Computed values

r²SCAN run on Ge2IrLaMg in I-4m2 finished: mean Bader basin volume (La) = 21.9 Å³, mean Bader basin volume (Mg) = 5.6 Å³, mean Bader basin volume (Ir) = 26.4 Å³, mean Bader basin volume (Ge) = 22.2 Å³
r²SCAN run on PPd5Sc in P4/mmm finished: mean Bader basin volume (Sc) = 9.8 Å³, mean Bader basin volume (Pd) = 17.0 Å³, mean Bader basin volume (P) = 12.7 Å³
r2SCAN+rVV10 run on BrF5O3Te in P21/c finished: mean Bader basin volume (Te) = 7.8 Å³, mean Bader basin volume (Br) = 13.6 Å³, mean Bader basin volume (O) = 15.3 Å³, mean Bader basin volume (F) = 15.4 Å³
r²SCAN run on Ag3GaZn in C2/m finished: mean Bader basin volume (Ag) = 18.9 Å³, mean Bader basin volume (Zn) = 13.7 Å³, mean Bader basin volume (Ga) = 16.7 Å³
r2SCAN+rVV10 run on Ba2CeSe5Zn in Cmc21 finished: mean Bader basin volume (Ba) = 26.9 Å³, mean Bader basin volume (Ce) = 19.5 Å³, mean Bader basin volume (Zn) = 14.8 Å³, mean Bader basin volume (Se) = 34.8 Å³
r²SCAN run on HfPdRh2 in P4/mmm finished: mean Bader basin volume (Hf) = 11.9 Å³, mean Bader basin volume (Rh) = 16.5 Å³, mean Bader basin volume (Pd) = 16.1 Å³
r²SCAN run on C2La2N4O in C2/c finished: mean Bader basin volume (La) = 18.6 Å³, mean Bader basin volume (C) = 5.9 Å³, mean Bader basin volume (O) = 13.2 Å³, mean Bader basin volume (N) = 15.8 Å³
r²SCAN run on BiNi5Si in P4/mmm finished: mean Bader basin volume (Ni) = 12.3 Å³, mean Bader basin volume (Si) = 10.8 Å³, mean Bader basin volume (Bi) = 18.4 Å³